First-principles data

[HISS] O vacancy with 2 N in place of 2 O beside it near the interface of orthorhombic Hf0.5Zr0.5O2(100) on amorphous Al2O3, distance from interface 1 into the amorphous Al2O3: 0.0 Å (remark: one site in one model; shallow levels aren't counted; involves a charge at which two N have bonded as N2 or its anion; the defect moves or rebonds away from this site; a nearby site is lower; a lower state of another sort isn't counted; includes a wider rearrangement of the stack; its depth differs with its charge): stable charge with the Fermi level at the VBM of orthorhombic Hf0.5Zr0.5O2 = 6 e, stable charge with the Fermi level at the CBM of orthorhombic Hf0.5Zr0.5O2 = -2 e